DFT results

Cs2BaSiO4 in C2/m, (11-1) surface by DFT-LDA => surface energy 0.42 J/m2
B2 TiRe, (2 2 1) face by r2SCAN meta-GGA => surface energy 3.14 J/m2
La1 O6 Sr1 Ta1 Zn1 in P2_1, monoclinic, (0 1 0) face by r2SCAN meta-GGA => surface energy 1.23 J/m2
Sr2Sc2O5 in Ima2, (110) surface by r2SCAN meta-GGA => surface energy 1.33 J/m2
B3 C3 Sc1 in R-3c, rhombohedral, (0001) face by r2SCAN meta-GGA => surface energy 1.61 J/m2
NiRh3Al5O in P-4m2, (001) surface by GGA-PBEsol => surface energy 0.03 J/m2
Al3 Sc2 W1 in Cmcm, orthorhombic, (0 0 1) face by r2SCAN meta-GGA => surface energy 1.82 J/m2
AsPSe3 in P21/c, (010) surface by r2SCAN+rVV10 => surface energy 0.17 J/m2
Pb2 Zr1 in I4/mcm, tetragonal, (3 2 1) face by r2SCAN meta-GGA (remark: perhaps lowered by a distortion) => surface energy 0.82 J/m2
Zr6Ru6OsAl in R-3, (3-2-12) surface by r2SCAN meta-GGA => surface energy 2.38 J/m2
MnRhPdIn in P21/m, (12-2) surface by r2SCAN meta-GGA => surface energy 1.43 J/m2
chalcopyrite BeSiN2 in I-42d, tetragonal, (1 1 0) face by r2SCAN meta-GGA => surface energy 2.71 J/m2
Al2 O6 W1 in P4_2/mnm, tetragonal, (2 1 1) face by r2SCAN+U => surface energy 1.19 J/m2
cubic NaWO3, (1 0 0) face by r2SCAN meta-GGA => surface energy 1.21 J/m2
CuSc15O24 in R-3, (40-41) surface by r2SCAN meta-GGA => surface energy 1.10 J/m2
C14 HfAl2, (10-10) face by r2SCAN meta-GGA => surface energy 1.84 J/m2
ordered Mg0.75Cd0.25VF4 in Cmmm, orthorhombic, (1 0 0) face by r2SCAN+U => surface energy 0.68 J/m2
B1 C1 La2 in C2/m, monoclinic, (4 0 -1) face by GGA-PBEsol (remark: perhaps lowered by a distortion) => surface energy 0.75 J/m2
Au2 Cu3 Y1 in R3m, rhombohedral, (11-23) face by r2SCAN meta-GGA => surface energy 1.42 J/m2
chalcopyrite AgInTe2, (1 0 2) face by r2SCAN+rVV10 => surface energy 0.42 J/m2
Sn2 Ti1 in P6_222, hexagonal, (11-20) face by r2SCAN meta-GGA => surface energy 1.00 J/m2
Mg1 Pd1 Sn1 in F-43m, cubic, (3 3 1) face by r2SCAN meta-GGA => surface energy 1.00 J/m2
Ba2 Hf1 O6 Ta1 in P6_3/mmc, hexagonal, (10-12) face by r2SCAN meta-GGA (remark: may be polar) => surface energy 1.32 J/m2
Br1 Cs2 N3 in I4/mmm, tetragonal, (1 1 1) face by r2SCAN+rVV10 => surface energy 0.30 J/m2